{"compound": "orthorhombic Li₆NiO₄", "space_group": "Pmmn", "method": "r2SCAN+U shifted to the HSE06 gap", "refractive index at 589 nm (along a)": 1.74, "refractive index at 589 nm (along b)": 1.77, "refractive index at 589 nm (along c)": 1.72}